Within HSE, a neutral Al vacancy in Sr3NiAl3Ge2 in P31m (27-atom cell) is found to have an electronic density of states near the Fermi level (within about 0.4 eV) of 0.353 states/eV per atom.
Within r2SCAN-L, rhombohedral In4NAs2Sb in R3m, rhombohedral is found to have an electronic density of states near the Fermi level (within about 0.4 eV) of 0.117 states/eV per atom.
A neutral C-on-Si antisite (site 1 of 3) in Si6C5Ge in P-4m2 (48-atom cell) was studied in PBEsol+D3(BJ) (remark: doubtful: the cells may differ in a second way, such as a distortion that only some of them made, so their differences needn't come from the stated change), where its electronic density of states near the Fermi level (within about 0.4 eV) equals 0.100 states/eV per atom.
Ta8Nb3 in C2/m was studied in r²SCAN, where its electronic density of states near the Fermi level (within about 0.4 eV) equals 1.305 states/eV per atom.
TaTi2Fe in Ama2 was studied in r2SCAN-L, where its electronic density of states near the Fermi level (within about 0.4 eV) equals 1.108 states/eV per atom.
Within GGA-PBEsol, Fe_Mo in orthorhombic WMoRuNi in Pmm2, orthorhombic (1 in 8) is found to have an electronic density of states near the Fermi level (within about 0.4 eV) of 0.965 states/eV per atom.
V_Pt^0 (site 1 of 5) in monoclinic Pt5Ag7 in Pm, monoclinic (36-atom cell) was studied in r²SCAN, where its electronic density of states near the Fermi level (within about 0.4 eV) equals 0.441 states/eV per atom.
Within r²SCAN, V_Hf^0 (site 1 of 2) in orthorhombic Hf2ZrNbN4 in Pmm2, orthorhombic (32-atom cell) is found to have an electronic density of states near the Fermi level (within about 0.4 eV) of 0.284 states/eV per atom.
Au substituting for Cu (site 2 of 2) in Cu3Al in Pmmn (1 in 24) was studied in r²SCAN, where its electronic density of states near the Fermi level (within about 0.4 eV) equals 0.293 states/eV per atom.
triclinic Y4Mg6Si3Ge in P1, triclinic was studied in GGA-PBEsol, where its electronic density of states near the Fermi level (within about 0.4 eV) equals 0.486 states/eV per atom and its formation energy referenced to the C2/m phases of Y2Mg3Si2 and Y2Mg3Ge2 equals 1.159 meV/atom.
Within r²SCAN, rhombohedral Sc3Ti5N8 in R-3m, rhombohedral is found to have an electronic density of states near the Fermi level (within about 0.4 eV) of 0.353 states/eV per atom.
tetragonal UWN4 in P4/mmm, tetragonal was studied in r²SCAN, where its electronic density of states near the Fermi level (within about 0.4 eV) equals 0.322 states/eV per atom and its formation energy referenced to the Fm-3m phases of UN2 and WN2 equals 82.06 meV/atom.
Within OFR2, Mg7AgSi4 in Cm (middle pair) is found to have an electronic density of states near the Fermi level (within about 0.4 eV) of 0.289 states/eV per atom.
Vac_V^0 in trigonal Ta5VC3 in P3m1, trigonal (36-atom cell) was studied in HISS, where its electronic density of states near the Fermi level (within about 0.4 eV) equals 0.209 states/eV per atom.
In_Si (3-fold site) in trigonal Yb3Si5 in P31m, trigonal (1 in 15) was studied in GGA-PBEsol (remark: doubtful), where its electronic density of states near the Fermi level (within about 0.4 eV) equals 3.228 states/eV per atom.
Within vdW-DF2, tetragonal La2Ir4GaAs3 in P-4m2, tetragonal is found to have an electronic density of states near the Fermi level (within about 0.4 eV) of 0.598 states/eV per atom.
tetragonal LuPt5As in P4/mmm, tetragonal was studied in MVS, where its electronic density of states near the Fermi level (within about 0.4 eV) equals 0.223 states/eV per atom.
Within DFT-LDA, Ga_Sn (site 2 of 3) in monoclinic Sn3Si8C3 in Cm, monoclinic (1 in 9) (remark: doubtful: the cells may differ in a second way, such as a distortion that only some of them made, so their differences needn't come from the stated change) is found to have an electronic density of states near the Fermi level (within about 0.4 eV) of 0.192 states/eV per atom.
Ir_Ta (13-fold site) in tetragonal Ta2Se in P4/nmm, tetragonal (1 in 16) was studied in rev-vdW-DF2, where its electronic density of states near the Fermi level (within about 0.4 eV) equals 0.552 states/eV per atom.
Within MVS, Sb_P in tetragonal FePdP in P4/nmm, tetragonal (1 in 8) is found to have an electronic density of states near the Fermi level (within about 0.4 eV) of 0.767 states/eV per atom, a spin polarisation in the vicinity of the Fermi level of -63.70 %, a net μ_spin per cell of 8.336 μ_B and a highest spin moment of any atom of 1.331 μ_B.
Within r2SCAN+SOC, Bi_Mo in rhombohedral MoAl5 in R-3c, rhombohedral (1 in 8) is found to have an electronic density of states near the Fermi level (within about 0.4 eV) of 0.341 states/eV per atom.
Within r2SCAN+SOC, cubic V (vanadium metal) in Im-3m, cubic is found to have an electronic density of states near the Fermi level (within about 0.4 eV) of 1.590 states/eV per atom.
Within HISS, Ba substituting for Sr (site 1 of 2) in SrAuP in P-6m2 (1 in 12) is found to have an electronic density of states near the Fermi level (within about 0.4 eV) of 0.088 states/eV per atom.
Within SOGGA11, Nb_Hf in tetragonal Hf2Si (dihafnium silicide) in I4/mcm, tetragonal (6.25% Nb) is found to have an electronic density of states near the Fermi level (within about 0.4 eV) of 0.460 states/eV per atom.
Within r²SCAN, monoclinic Ca6Au5Cu in C2/m, monoclinic is found to have an electronic density of states near the Fermi level (within about 0.4 eV) of 0.626 states/eV per atom.
Within GGA-PBEsol, orthorhombic In2CrTeO8 in Cmmm, orthorhombic is found to have an electronic density of states near the Fermi level (within about 0.4 eV) of 0.202 states/eV per atom, a spin polarisation in the vicinity of the Fermi level of 84.21 %, a shear modulus (VRH average) of 75.65 GPa, a Young's modulus (Voigt–Reuss–Hill average) of 199.0 GPa, a highest spin moment of any atom of 1.711 μ_B and a VRH Poisson's ratio of 0.315.
Within mBEEF, α-SnO in P4/nmm is found to have an electronic density of states near the Fermi level (within about 0.4 eV) of 0.037 states/eV per atom.
Within HSE12s, Nb_Zr^0 in hexagonal ZrNb2N3 in P-6m2, hexagonal (48-atom cell) is found to have an electronic density of states near the Fermi level (within about 0.4 eV) of 0.248 states/eV per atom.
V_Si^0 in orthorhombic Ni5Si2 in Cccm, orthorhombic (28-atom cell) was studied in GGA-PBEsol (remark: doubtful: it relaxed to a cell whose proportions differ from the given one's by over 8%), where its electronic density of states near the Fermi level (within about 0.4 eV) equals 0.754 states/eV per atom.
hexagonal Ba3Ga2Al3 in P63/mmc, hexagonal was studied in HSE, where its electronic density of states near the Fermi level (within about 0.4 eV) equals 0.345 states/eV per atom.
tetragonal YTe2 in P4/nmm, tetragonal was studied in r²SCAN (remark: doubtful), where its electronic density of states near the Fermi level (within about 0.4 eV) equals 0.139 states/eV per atom.
tetragonal Ba2PdO2F2 in I4/mmm, tetragonal was studied in GGA-PBEsol, where its electronic density of states near the Fermi level (within about 0.4 eV) equals 0.461 states/eV per atom.